Calculated properties

With DFT-r2SCAN, we obtain for hexagonal Ac3AgSiS7 (P63, no. 173) a mean Bader charge (Ag) of 0.25 e, a mean Bader charge (Ac) of 2.11 e, a mean Bader charge (Si) of 2.71 e and a mean Bader charge (S) of -1.33 e.
With r2SCAN+U shifted to the HSE06 gap, we obtain for orthorhombic Zn(VO)2(PO4)2 (Fdd2, no. 43) a refractive index at 589 nm (along a) of 2.16, a refractive index at 589 nm (along b) of 1.91 and a refractive index at 589 nm (along c) of 2.04.
Calculations on trigonal NaBaCrF6 (P312, no. 149) with r2SCAN+U shifted to the HSE06 gap yield a refractive index at long wavelengths of 1.45, an electronic permittivity of 2.09, a refractive index at 589 nm of 1.45, a birefringence at long wavelengths of 0.002, a birefringence at 589 nm of 0.002 and a Abbe number of 78.
Calculations on tetragonal TaIr3Al2 (P4/mmm, no. 123) with DFT-r2SCAN (remark: metallic, and in good metals electrons carry most of the heat) yield an electronic thermal conductivity by Wiedemann Franz at 300 K of 130 W/(m K), a bulk over shear modulus of 1.81, a longitudinal sound speed of 5.44 km/s, a transverse sound speed of 3.06 km/s, a mean sound speed of 3.41 km/s, a Debye temperature of 419 K and a minimum lattice thermal conductivity of 1.1 W/(m K).
With r2SCAN+rVV10, we obtain for rhombohedral Sn2Se3 (R-3c, no. 167) an absorption of a small sphere in water (400 to 700 nm) of 12 μm²/μm³ and an absorption of a small sphere in water (700 to 1350 nm) of 8.5 μm²/μm³.
With DFT-HSE06, we obtain for KFe(HSO4)(SO4)·2H2O (P1) a sizes of the largest moments within atomic spheres (Fe) of 3.50 μB.
Calculations on monoclinic Ca2PtGe (P21/m, no. 11) with DFT-r2SCAN yield a mean Bader basin volume (Ca) of 15.3 Å³, a mean Bader basin volume (Pt) of 36.2 Å³ and a mean Bader basin volume (Ge) of 32.4 Å³.
Calculations on tetragonal Ra2IBrF2 (P4mm, no. 99) with r2SCAN + SOC yield a valence spin splitting of 0.00 meV and a conduction spin splitting of 0.00 meV.
With DFT-r2SCAN, we obtain for orthorhombic Sr2LaWN4 (Pmn21, no. 31) a quadrupole coupling size (La) of 47.5 MHz, a highest NQR line (La) of 9.98 MHz, a field gradient Vzz (W) of 18.4 ×10²¹ V/m² and a field gradient's asymmetry (W) of 0.24.
With DFT-r2SCAN, we obtain for monoclinic Ti2Mo3Si4 (P21/c, no. 14) a colour CIELAB (L*) of 74, a colour CIELAB (a*) of 2, a colour CIELAB (b*) of 1 and a colour CIELAB (C*) of 2.
With r2SCAN+rVV10, we obtain for La4PSe3 (Cmmm) a shear modulus of 40.6 GPa, a Young's modulus of 103 GPa, a Poisson ratio of 0.27, a density of 6.10 g/cm³, a hydrostatic bulk modulus of 75.2 GPa and a universal anisotropy index of 1.9.
With DFT-r2SCAN, we obtain for CaAg6Ga4 (P-6m2) an interband ε2 (3 eV) of 7.3 and an interband ε2 (5 eV) of 4.7.
Calculations on Na2CuO2 (Immm) with r2SCAN+U yield a net magnetic moment of 0.00 μB per atom.
With r2SCAN+rVV10, we obtain for Cs4AgSb2Cl12 (R-3m) a permittivity at 633 nm (ε1) of 2.9 and a permittivity at 633 nm (ε2) of 0.09.
With r2SCAN + SOC, we obtain for monoclinic Ag2HgGeSeS3 (Cm, no. 8) a valence spin splitting of 4 meV, a valence spin splitting coefficient α of 0.30 eV Å, a conduction spin splitting of 3 meV and a conduction spin splitting coefficient α of 0.34 eV Å.
With DFT-r2SCAN, we obtain for monoclinic CdZnO2 (Cm, no. 8) a mean electron effective mass of 0.13 electron masses.